First-principles data

formula; space group; case; functional; remark; result
NiCu2Al2; -; (0001) film, about 10 Å thick (on the ordered crystal's own axes), with Mg for the outermost Al; DFT (LDA); -; work function φ 4.26 eV
Ca2CdSb2; Pnma, no. 62; (001)-oriented surface, film 8.7 angstroms in thickness; DFT-HSE06; -; EA 2.50 eV
NiAu4Cu5; P4/mmm, no. 123; -; DFT-r2SCAN; -; density of states within about 0.2 eV of the Fermi energy 0.348 states/eV per atom
YSc3In4N8; R3m, no. 160; -; DFT-r2SCAN; -; "theoretical widest band gap in the vicinity of the Fermi level 0.932 eV; theoretical energy gap between occupied and unoccupied states 0.932 eV"
La6Sb3As2Te; C2/m, no. 12; neutral arsenic vacancy (V_{As}), 36-atom cell, μi = μi(pure element); DFT-HSE06; doubtful: it includes the strain energy of another functional's geometry; formation energy E_f 4.07 eV
Sc12CuIn3; P4/mmm, no. 123; -; DFT-PBEsol; -; "a-axis lattice constant 4.442 angstrom; cell parameter along the c axis 17.49 angstrom"
BaScCuSe3; P21/m; (010) surface, 6.0 Å film; DFT-PBEsol; -; EA 3.56 eV
ScPt2Ga7; I4/mmm, no. 139; -; optPBE-vdW; -; density of states within about 0.4 eV of the Fermi energy 0.282 states/eV per atom
Sr5Se4Te; I4/m, no. 87; (001)-oriented surface, film 6.3 angstroms in thickness; DFT-HSE06; -; EA 1.87 eV
Bi3Se3O; P63/m, no. 176; fluorine substitutional on oxygen (F_{O}), site fraction 1/4; DFT-HSE06; -; substitution energy -0.18 eV
V2Pt3Pd; Cmmm, no. 65; (100)-oriented surface, film 7.7 angstroms in thickness; BEEF-vdW; -; work function φ 5.13 eV
Ti2NbCN2; I4mm, no. 107; (110)-oriented surface, film 6.4 angstroms in thickness; WC; -; work function φ 3.00 eV